## Pb2P2S7 (space group C2), +1% uniaxial strain along [001]
PBEsol results
orientationally averaged effective hole mass (harmonic average): 1.272 mₑ
total energy per atom referenced to zero strain: 0.173 meV atom⁻¹
uniaxial stress σ (positive in tension): 0.251 GPa

## CdS6Sn5 (space group Pm), (010)-plane biaxial strain: +0.75%
r2SCAN+rVV10 results
orientationally averaged effective hole mass (harmonic average): 0.357 mₑ
total energy per atom referenced to zero strain: 0.449 meV atom⁻¹
mean in-plane stress (negative in compression): 0.404 GPa

## SnGe3O8 (space group P2), -2% uniaxial strain along [001]
PBEsol results
remark: doubtful
orientationally averaged effective hole mass (harmonic average): 3.526 mₑ

## Zn7S5Se2 (space group R3m)
PBE results
orientationally averaged effective hole mass (harmonic average): 0.387 mₑ

## N4Si2Zr (space group P21/m)
PBEsol results
remark: doubtful
orientationally averaged effective hole mass (harmonic average): 1.490 mₑ

## BiO3Sc (space group Pnma), uniaxial [100] strain of +1.5%
PBEsol results
remark: doubtful
orientationally averaged effective hole mass (harmonic average): 1.023 mₑ

## Al3N8Sc5 (space group R-3m), pressurized to 8 GPa
LDA results
remark: doubtful: the gap is so narrow that the bands may be inverted
orientationally averaged effective hole mass (harmonic average): 0.439 mₑ

## C2SiZr (space group R3m)
LDA results
orientationally averaged effective hole mass (harmonic average): 0.763 mₑ

## O5Ta2 (space group Cmmm), uniaxial [100] strain of +1.5%
PBEsol results
orientationally averaged effective hole mass (harmonic average): 2.181 mₑ
total energy per atom referenced to zero strain: 2.398 meV atom⁻¹
uniaxial stress σ (positive in tension): 3.932 GPa

## Cd4PTe2Br (space group Pmm2)
PBE results
remark: doubtful: the gap is so narrow that the bands may be inverted
orientationally averaged effective hole mass (harmonic average): 0.329 mₑ

## AsCs3 (space group Fm-3m)
PBE results
orientationally averaged effective hole mass (harmonic average): 0.795 mₑ

## rhombohedral Al4C3 (space group R-3m), +4.5% biaxial strain parallel to (0001), zero out-of-plane strain
r²SCAN results
orientationally averaged effective hole mass (harmonic average): 0.643 mₑ

## InN5Sc2Y2 (space group R3m)
LDA results
orientationally averaged effective hole mass (harmonic average): 0.417 mₑ

## WMoSe2Te2 (space group P3m1), +4.5% shear strain between [11-20] and [0001]
optB88-vdW results
orientationally averaged effective hole mass (harmonic average): 1.100 mₑ
total energy per atom referenced to zero strain: 1.877 meV atom⁻¹
tangential stress: 0.517 GPa

## As4Ga5P (space group R3m)
PBEsol results
orientationally averaged effective hole mass (harmonic average): 0.099 mₑ

## Sc2GeSiO7 (space group Cm)
WC results
remark: doubtful
orientationally averaged effective hole mass (harmonic average): 2.992 mₑ

## HfO6Pb2Zr (space group P4/mmm), at the lattice parameters of Pb2HfTiO6
LDA results
remark: doubtful
orientationally averaged effective hole mass (harmonic average): 0.429 mₑ

## As4BaO12Sr (space group P2/m)
RPBE results
orientationally averaged effective hole mass (harmonic average): 2.474 mₑ

## Sr3PCl3 (space group Pm-3m)
r²SCAN results
orientationally averaged effective hole mass (harmonic average): 0.444 mₑ

## BiLiO3 (space group R-3)
PBEsol results
orientationally averaged effective hole mass (harmonic average): 3.237 mₑ
polycrystalline shear modulus in the Voigt-Reuss-Hill approximation: 20.02 GPa
VRH-averaged elastic modulus E: 54.51 GPa
stiffness matrix element C11: 165.7 GPa
stiffness matrix element C12: 79.24 GPa

## AlAs6B5 (space group P-62m)
PBE+D3(BJ) results
remark: doubtful: the gap is so narrow that the bands may be inverted
orientationally averaged effective hole mass (harmonic average): 0.368 mₑ

## AgAsAuK4Sb (space group Cm)
PBEsol results
orientationally averaged effective hole mass (harmonic average): 1.393 mₑ

## wurtzite GaP, (10-10)-plane biaxial strain: +1.6%
PBE results
orientationally averaged effective hole mass (harmonic average): 0.223 mₑ
total energy per atom referenced to zero strain: 5.261 meV atom⁻¹
mean in-plane stress (negative in compression): 2.622 GPa
measured: unstrained GaP (cubic, F-43m): hole mass = 0.6 m_e

## GeSi2 (space group P-3m1)
GFN1-xTB (tight binding) results
orientationally averaged effective hole mass (harmonic average): 0.231 mₑ

## CuSbBr4, sheet
AM05 results
orientationally averaged effective hole mass (harmonic average): 1.067 mₑ

## GeSi13 (space group R3)
r²SCAN results
orientationally averaged effective hole mass (harmonic average): 0.213 mₑ
polycrystalline shear modulus in the Voigt-Reuss-Hill approximation: 67.93 GPa
VRH-averaged elastic modulus E: 164.7 GPa
stiffness matrix element C11: 193.5 GPa
stiffness matrix element C12: 50.94 GPa

## HfO8Sn3 (space group P-4m2)
PBEsol results
orientationally averaged effective hole mass (harmonic average): 1.553 mₑ

## Ge3N8Si3 (space group Pm), +2% uniaxial deformation along [001], cell otherwise fixed
PBE results
remark: doubtful
orientationally averaged effective hole mass (harmonic average): 1.596 mₑ
total energy per atom referenced to zero strain: 4.637 meV atom⁻¹

## BrCl2Cs3 (space group Immm)
PBE results
remark: doubtful
orientationally averaged effective hole mass (harmonic average): 1.947 mₑ

## tetragonal BiLaOS2, +1.5% uniaxial deformation along [110], cell otherwise fixed
r2SCAN+rVV10 results
orientationally averaged effective hole mass (harmonic average): 0.258 mₑ
total energy per atom referenced to zero strain: 2.600 meV atom⁻¹
uniaxial stress σ (positive in tension): 2.392 GPa

## GeSi5C6 (space group P3m1), on the lattice of SnSi5C6
PBEsol results
orientationally averaged effective hole mass (harmonic average): 0.573 mₑ

## CuNaS (space group P4/nmm), (001)-plane biaxial strain: +2%
r²SCAN results
orientationally averaged effective hole mass (harmonic average): 0.550 mₑ
total energy per atom referenced to zero strain: 3.684 meV atom⁻¹
mean in-plane stress (negative in compression): 1.779 GPa